First-principles data

ZrPdSb (Pnma, no. 62), (001) slab, 15.8 Å thick film by PBEsol → work function 3.78 eV
Sr5Pb3O8 (Imm2) by rev-vdW-DF2 → mean electron mass 0.69 electron masses
Sr₂Au₂Ge₃ (P2₁/m, no. 11), Auᵢ× center, 28-atom supercell, referenced to the pure elements by MACE-MPA-0 (machine-learned potential) → defect formation energy 0.72 eV
C15 TaV₂ (Fd3̄m, no. 227), Sb_V center, site fraction 1/16 by MS-B86bl (remark: doubtful: it includes the strain energy of another functional's geometry) → substitution energy -0.63 eV
Sr₃Cr₂O₈ (C2, no. 5), (100) slab, 4.3 Å thick film by PBEsol → largest spin moment on one atom 0.737 μB
Ni₄Si (I4/m, no. 87), (110) slab, 15.3 Å thick film by HSE06 → calculated band gap 0.00 eV
Y₆PtTe₃S₂ (C2/m, no. 12), Se_Te center (site 1 of 2), site fraction 1/12 by PBEsol → density of states within about 0.4 eV of the Fermi level 0.473 states/eV per atom
scheelite calcium wolframate, Sc_W center, site fraction 1/8 by SOGGA → net spin moment of the cell 3 μB, largest spin moment on one atom 0.499 μB